DFT results

* fourth transition state in the aqueous oxidation of the Ge-Si bond of GeH2F-SiH3 (a cluster model of SiGe) by HO2⁻, 3 further explicit waters, etchant at 1 mol/L, multistep oxidation; at this point: Ge-O forms and O-O breaks: B3LYP-D4/C-PCM Ge–Si distance to the leaving group 3.172 Å, magnitude of the imaginary frequency ν‡ 63 cm-1, interatomic distance r(Ge-O) for the developing bond 2.930 Å, angle between the incoming and leaving groups at the reaction center 32 °
* Si(100)-(2×1), with one Cl on each dimer atom, C atom (in C13H17HfO; bonded to H, 2 C and Hf; one of 8 alike) of reacted Hf(MeCp)2Me(OMe) (split into C13H17ClHfO (with Cl from the slab, with no bond to the surface) and CH3 (on Si)), coverage 0.42 per nm²: r2SCAN on r2SCAN+rVV10 geometries (remark: other products may be lower) Bader effective charge of carbon in the ground state -0.15 e, final-state partial charge on C from Bader analysis, including the charge of the core hole -1.29 e, ΔN_Bader of the adsorbate (core-hole state minus ground state, overestimates charge transfer) 0.10, difference between the highest and lowest initial-state C 1s shifts of like atoms 0.26 eV
* Ta₂C (P3̄m1), F in an interstitial position (Fᵢ), 1 bar F₂ atmosphere, in the absence of compound formation: PBEsol on rescaled r2SCAN geometries (remark: not checked against measurements; beyond the dilute limit, so only a formal value) common logarithm of the equilibrium F-to-host atom ratio in solid solution at 100 °C 5.8, common logarithm of the equilibrium F-to-host atom ratio in solid solution at 400 °C 1.0, common logarithm of the equilibrium F-to-host atom ratio in solid solution at 800 °C -1.2
* bare Nb(110), ordered monolayer of the carboxylic acid C13H26O2 (R-COOH → RCOO* + ½ H2, R = dodecyl), 3.72 molecules per nm², 2 per cell: rev-vdW-DF2 (remark: this kind of calculation missed its lab check; a carboxylate has bent over, and binds through its carbon too) monolayer height, measured from the uncoated surface's highest atom to the molecules' highest atom with H omitted 11.9 Å
* Aurivillius-phase SrBi2Ta2O9 (Cmc21), B on O's site, on the 8b site with 1 Ta neighbours at a mean 1.89 Å: r2SCAN meta-GGA r_min(B–O), charge state q = +5 1.35 Å, off-centre displacement of the B atom at charge +5 1.83 Å, r_min(B–Ta), charge state q = -3 2.13 Å, off-centre displacement of the B atom at charge -3 0.61 Å
* rutile GeO2 (P42/mnm), Os on Ge's site, charge 0, spin 1, about D2h symmetry, nucleus: Ge with 6 O at 1.88 to 1.91 Å, 3.44 Å from the atom with the most spin, mean of 4 alike: r2SCAN on HSE06 geometries ⁷³Ge quadrupolar coupling constant 14.4 MHz, Voronoi spin population of the atom 0.000 electrons
* alpha-Al₂O₃ (R3̄c), C-Zr pair (C_O–Zr_Al), charge -1, atom: C with 3 Al at 1.86 to 1.95 Å and 1 Zr at 1.96 Å, part of the defect: r2SCAN ΔSCF (remark: such values missed their lab check; less sure, as charge may have moved towards the hole) C 1s core-level shift with respect to C_Al in the +1 charge state -12.91 eV, final-state relaxation contribution to the C 1s BE shift (reference: C on the Al sublattice at charge +1) -0.89 eV
* Ga₂O₃ with an amorphous structure, O atom (bonded to 3 Ga; 2.65 Å from the defect) at an O vacancy holding one H (charge +1; as H on metal; the missing O was bonded to 3 Ga; nearest metals Ga at 1.9 Å, Ga at 2.2 Å, Ga at 2.6 Å, Ga at 2.7 Å and Ga at 2.9 Å): LAK on r2SCAN geometries (remark: such values missed their lab check; a learned potential made the glass) NQCC C_Q for ¹⁷O 4.92 MHz